DFT results

Calculations on a neutral Mo-on-Ta antisite in Ta₂NbMo₃ (P4/mmm) (supercell size: 24 atoms, reference: pure elements) with HSE (remark: doubtful: it includes the strain energy of another functional's geometry) yield a formation energy of 0.25 eV.
Calculations on a neutral Y-on-Ru antisite in YRuSi (P4/nmm) (supercell size: 24 atoms, reference: pure elements) with GGA-PBEsol yield a formation energy of 2.80 eV.
Calculations on a neutral In interstitial in InGa₆P₃Sb₄ (Cm) (supercell size: 42 atoms, reference: pure elements) with SevenNet-0 (machine-learned potential) (remark: doubtful: a label or description may not fit the structure that was computed) yield a formation energy of 1.31 eV.
With N12, we obtain for a neutral Cu-on-In antisite in La3Rh2CuIn3 (P31m) (27-atom cell, from the pure elements) (remark: doubtful: it includes the strain energy of another functional's geometry) a formation energy of 1.18 eV.
With r²SCAN, we obtain for a neutral Nb vacancy defect in Ta₂NbIr (P4₂/mmc) (supercell size: 32 atoms, reference: pure elements) a formation energy of 3.47 eV.
With GGA-PBEsol, we obtain for a neutral Te-on-Hf antisite in HfZrCTe (P63mc) (32-atom cell, from the pure elements) a formation energy of 5.48 eV.
With PET-OMat-S (machine-learned potential), we obtain for a neutral Mg-on-Ti antisite in MgTi₂C (R-3m) (supercell size: 28 atoms, reference: pure elements) a formation energy of 1.86 eV.
With r²SCAN, we obtain for a neutral Rh-on-Ru antisite in TaRu₂Rh (P4/mmm) (supercell size: 32 atoms, reference: pure elements) a formation energy of -0.59 eV.
With GGA-PBEsol, we obtain for a neutral Rh vacancy in VRhSb (F-43m) (24-atom cell, from the pure elements) a formation energy of 1.63 eV.
Calculations on a neutral Al vacancy defect (site 2 of 7) in Al₇P₆As (R3m) (supercell size: 56 atoms, reference: pure elements) with r2SCAN+rVV10 (remark: doubtful: it includes the strain energy of another functional's geometry) yield a formation energy of 5.18 eV.
Calculations on a neutral B interstitial in Mg2Ga (R32) (24-atom cell, Ga-rich) with GGA-PBEsol (remark: doubtful) yield a formation energy of 1.32 eV.
Calculations on a neutral O vacancy defect (site 5 of 5) in TaNbO₅ (Cc) (supercell size: 28 atoms, reference: pure elements) with WC (remark: doubtful: it includes the strain energy of another functional's geometry) yield a formation energy of 4.98 eV.